First-principles data

| formula | space group | method | high-frequency dielectric constant | lab value |
|---|---|---|---|---|
| B1 caesium fluoride | - | HSEsol | 2.28 | electronic permittivity = 2.2 |
| Mg4Nb2O9 | P-3c1 | r2SCAN | 3.80 | - |